Formula	Case	Theory	Remark	IAO partial charge on Zr in the ground state [e]
ZrO2/SiO2/(001) Si heterostructure	Zr atom (bonded to 1 H at 1.83 Å and 4 O at 1.97 to 2.18 Å; bonded to the added H; 1.1 Å into the amorphous SiO2 from the SiO2/ZrO2 interface nearest the channel's upper face) at interstitial H (charge -1; 2.7 Å into the amorphous SiO2 from the SiO2/ZrO2 interface nearest the channel's upper face) in a stack	hybrid DFT (HSE06)	one small model of the interface	1.56